Calculated properties

Q: What does RPBE//rev-vdW-DF2 give for the reaction MoCl$_{5}$(gas) + 5/2 CH$_{3}$OH(gas) ⟶ Mo(solid) + 5/2 HCHO(gas) + 5 HCl(gas) (remark: this method missed its lab check, putting depositions too far uphill)?
A: The ΔE$_{rxn}$ (electronic) is 3.19 eV, the reaction Gibbs energy at 200 °C with all gaseous species at partial pressures of 1 bar is 0.04 eV, the reaction Gibbs energy at 300 °C with all gaseous species at partial pressures of 1 bar is -0.48 eV and the reaction Gibbs energy at 400 °C with all gaseous species at partial pressures of 1 bar is -0.99 eV.